{"compound": "VPd14Ga", "space_group": "P4/mmm", "system": "neutral Vac_{Pd} center (site 5 of 5), supercell of 32 atoms", "method": "DFT (PBEsol)", "DOS near E_F (about ±0.4 eV) [states/eV per atom]": 1.084}
{"compound": "Au4CuSn3", "space_group": "P-6m2", "system": "Cd substituting for Cu, 1 in 4", "method": "r2SCAN meta-GGA", "DOS near E_F (about ±0.4 eV) [states/eV per atom]": 0.372}
{"compound": "TiAl2", "space_group": "Cmmm", "system": "Ag substituting for Ti, 5.56% Ag", "method": "HSE06 hybrid DFT", "DOS near E_F (about ±0.4 eV) [states/eV per atom]": 0.337}
{"compound": "Sr2Ir2InSi", "space_group": "P4mm", "method": "r2SCAN+SOC", "DOS near E_F (about ±0.4 eV) [states/eV per atom]": 0.443}